Measurements on Li3AlF6 (Pna21) find a refractive index of 1.3714. r2SCAN, of the electrons alone, at long wavelengths predicts that Li3AlF6 (Pna2_1) has an optical birefringence of 0.009 and a refractive index n of 1.392.
r2SCAN predicts that KLuHfSe4 (P2/m) has a crystal density of 5.52 g/cm³, an energy above the convex hull of competing phases of -8 meV/atom and a cohesive energy Ec of 4.90 eV per atom.
r2SCAN predicts that B-type Y2O3 (temperature: 300) has a maximum directional lattice thermal conductivity at 300 K from the Boltzmann transport equation with r2SCAN of 5.22 W/m·K, a direction-averaged phonon thermal conductivity of the isotopically pure crystal at 300 K from the Boltzmann transport equation with r2SCAN of 4.53 W/m·K, a four-phonon contribution to the total scattering rate of heat-carrying phonons at 300 K (BTE, r2SCAN) of 12 % and a κ-weighted median phonon MFP (r2SCAN, BTE, 300 K) of 30.2 nm.
r2SCAN predicts that full-Heusler LiRhGa2 has a ΔHf of -0.58 eV per atom.
r2SCAN gives NaCu2VS4 (P-42m) a volume of 22.7 Å³ per atom.
r2SCAN gives LuPtSn (F-43m) a ΔHf of -1.12 eV per atom.
Experiment gives Na3PS4 (cubic, I-43m) a density of 2.2 g/cm³ (approximate value). r2SCAN predicts that tetragonal Na3PS4 (P-42_1c) has a crystal density of 2.22 g/cm³, an energy above the convex hull of competing phases of -46 meV/atom and a cohesive energy Ec of 3.36 eV per atom.
r2SCAN, of the electrons alone, at long wavelengths predicts that Rb2CaCl4 (I4/mmm) has an optical birefringence of 0.000 and a refractive index n of 1.549.
r2SCAN predicts that MgAg3 (P63/mmc) has a minimum over directions of the r2SCAN phonon-limited resistivity ρ at 300 K of 2.73 μΩ cm, a r2SCAN electrical resistivity anisotropy ratio (max/min) of 1.32, a r2SCAN electron-phonon resistivity at 77 K in the Ziman approximation of 0.61 μΩ cm, a temperature coefficient of the phonon-limited resistivity at 300 K in r2SCAN of 0.351 % per K, a r2SCAN Drude scattering time τ at 300 K of 23.1 fs and a Drude plasma frequency calculated with r2SCAN of 8.07 eV.
r2SCAN gives CaY3Si8 (P-4m2) a ΔHf of -0.53 eV per atom.
DD-r2SCANH with spin-orbit coupling gives ScTe2O5Cl (P-1) a theoretical band gap of 4.47 eV.
r2SCAN predicts that Rb2ZrO3 (C2/m) has a volume of 17.0 Å³ per atom.